{"formula": "sodium lithium manganese fluoride (NaLiMn2F6)", "sg": "R3", "xc": "r²SCAN+U", "minimum lithium–fluorine bond distance d_min [Å]": 2.03, "minimum manganese–fluorine bond distance d_min [Å]": 2.07, "minimum sodium–fluorine bond distance d_min [Å]": 2.18}
{"formula": "potassium neptunium vanadium telluride (K4Np3VTe8)", "sg": "R-3m", "xc": "r²SCAN+rVV10", "minimum vanadium–tellurium bond distance d_min [Å]": 2.97, "minimum neptunium–tellurium bond distance d_min [Å]": 3.12, "minimum potassium–tellurium bond distance d_min [Å]": 3.44}
{"formula": "intermetallic Mg2Ag6Sn", "sg": "C2/m", "xc": "r2SCAN meta-GGA", "minimum magnesium–silver bond distance d_min [Å]": 2.82, "nearest-neighbour spacing d(Ag–Ag) [Å]": 2.86, "minimum silver–tin bond distance d_min [Å]": 2.90}
{"formula": "Pt2O3F2", "sg": "P-1", "xc": "r2SCAN meta-GGA", "minimum platinum–oxygen bond distance d_min [Å]": 1.93, "minimum platinum–fluorine bond distance d_min [Å]": 2.01}
{"formula": "thallium neptunium bromide (Tl3NpBr7)", "sg": "Cm", "xc": "r²SCAN+rVV10", "minimum neptunium–bromine bond distance d_min [Å]": 2.77, "minimum thallium–bromine bond distance d_min [Å]": 3.19}
{"formula": "silver cobalt palladium oxide (AgCoPdO4)", "sg": "Imma", "xc": "r²SCAN+U", "minimum cobalt–oxygen bond distance d_min [Å]": 1.92, "minimum palladium–oxygen bond distance d_min [Å]": 2.04, "minimum silver–oxygen bond distance d_min [Å]": 2.15}
{"formula": "Au4Sn2GeBi", "sg": "I4/mmm", "xc": "r2SCAN meta-GGA", "minimum gold–germanium bond distance d_min [Å]": 2.61, "minimum gold–tin bond distance d_min [Å]": 2.81, "minimum gold–bismuth bond distance d_min [Å]": 2.85}
{"formula": "strontium calcium lead telluride (SrCa3Pb2Te6)", "sg": "C2/m", "xc": "r²SCAN+rVV10", "minimum calcium–tellurium bond distance d_min [Å]": 3.16, "minimum lead–tellurium bond distance d_min [Å]": 3.26, "minimum strontium–tellurium bond distance d_min [Å]": 3.29}
{"formula": "intermetallic Ti4Ir2Cu3", "sg": "P-3m1", "xc": "r2SCAN meta-GGA", "nearest-neighbour spacing d(Cu–Cu) [Å]": 2.53, "minimum titanium–iridium bond distance d_min [Å]": 2.58, "minimum titanium–copper bond distance d_min [Å]": 2.64, "nearest-neighbour spacing d(Ti–Ti) [Å]": 2.66}
{"formula": "intermetallic Zr3Au4Zn2", "sg": "C2/m", "xc": "r2SCAN meta-GGA", "minimum gold–zinc bond distance d_min [Å]": 2.60, "nearest-neighbour spacing d(Zr–Zr) [Å]": 2.88}
{"formula": "Ba3Sn2Bi3", "sg": "C2/m", "xc": "r²SCAN+rVV10", "nearest-neighbour spacing d(Sn–Sn) [Å]": 2.96, "minimum tin–bismuth bond distance d_min [Å]": 2.99, "nearest-neighbour spacing d(Bi–Bi) [Å]": 3.45, "minimum barium–tin bond distance d_min [Å]": 3.53, "minimum barium–bismuth bond distance d_min [Å]": 3.55}
{"formula": "ZnCo(TeO3)Br2", "sg": "Pccn", "xc": "r²SCAN+U+rVV10", "minimum tellurium–oxygen bond distance d_min [Å]": 1.88, "minimum zinc–oxygen bond distance d_min [Å]": 1.94, "minimum cobalt–oxygen bond distance d_min [Å]": 2.01, "minimum zinc–bromine bond distance d_min [Å]": 2.38}
{"formula": "Y3Mg3PdPtCu", "sg": "P-6", "xc": "r2SCAN meta-GGA", "minimum magnesium–copper bond distance d_min [Å]": 2.68, "minimum magnesium–platinum bond distance d_min [Å]": 2.89, "minimum magnesium–palladium bond distance d_min [Å]": 2.90, "minimum yttrium–platinum bond distance d_min [Å]": 2.97}
{"formula": "calcium rhodium antimonide (Ca6RhSb2)", "sg": "P-62m", "xc": "r²SCAN+rVV10", "minimum calcium–rhodium bond distance d_min [Å]": 2.99, "minimum calcium–antimony bond distance d_min [Å]": 3.18}
{"formula": "La2NiIr4Sn3", "sg": "P-4m2", "xc": "r2SCAN meta-GGA", "minimum iridium–tin bond distance d_min [Å]": 2.61, "minimum nickel–iridium bond distance d_min [Å]": 2.61, "minimum lanthanum–iridium bond distance d_min [Å]": 3.31}
{"formula": "intermetallic Hf5Ru6Al", "sg": "Immm", "xc": "r2SCAN meta-GGA", "minimum hafnium–ruthenium bond distance d_min [Å]": 2.69, "minimum ruthenium–aluminum bond distance d_min [Å]": 2.76}
{"formula": "intermetallic CaPdIn2", "sg": "Cmcm", "xc": "r2SCAN meta-GGA", "minimum palladium–indium bond distance d_min [Å]": 2.77, "minimum calcium–palladium bond distance d_min [Å]": 2.94}
{"formula": "C4H14Cl2N2Pd", "sg": "P2_1/c", "xc": "r²SCAN+rVV10", "minimum nitrogen–hydrogen bond distance d_min [Å]": 1.02, "minimum hydrogen–carbon bond distance d_min [Å]": 1.09, "minimum nitrogen–palladium bond distance d_min [Å]": 2.05, "minimum palladium–chlorine bond distance d_min [Å]": 2.32}
{"formula": "thulium palladium silicide (TmPd2Si)", "sg": "Pnma", "xc": "r2SCAN meta-GGA", "minimum palladium–silicon bond distance d_min [Å]": 2.46, "minimum thulium–silicon bond distance d_min [Å]": 2.93}
{"formula": "rubidium beryllium indium iodide (RbBeInI4)", "sg": "P2_1/m", "xc": "r²SCAN+rVV10", "minimum beryllium–iodine bond distance d_min [Å]": 2.40, "minimum indium–iodine bond distance d_min [Å]": 3.40, "minimum rubidium–iodine bond distance d_min [Å]": 3.63}
{"formula": "yttrium iron neptunium oxide (Y2FeNpO8)", "sg": "Cmmm", "xc": "r²SCAN+U", "minimum iron–oxygen bond distance d_min [Å]": 1.89, "minimum neptunium–oxygen bond distance d_min [Å]": 1.98, "minimum yttrium–oxygen bond distance d_min [Å]": 2.19}
{"formula": "intermetallic TaVAl", "sg": "Imma", "xc": "r2SCAN meta-GGA", "nearest-neighbour spacing d(V–V) [Å]": 2.49, "nearest-neighbour spacing d(Al–Al) [Å]": 2.54, "minimum tantalum–aluminum bond distance d_min [Å]": 2.94}
{"formula": "intermetallic LaNi4Bi12", "sg": "Im-3", "xc": "r²SCAN+rVV10", "minimum nickel–bismuth bond distance d_min [Å]": 2.66, "minimum lanthanum–bismuth bond distance d_min [Å]": 3.55}
{"formula": "Sr3CrSb2O9", "sg": "P-3m1", "xc": "r²SCAN+U", "minimum antimony–oxygen bond distance d_min [Å]": 1.98, "minimum chromium–oxygen bond distance d_min [Å]": 2.01, "minimum strontium–oxygen bond distance d_min [Å]": 2.79}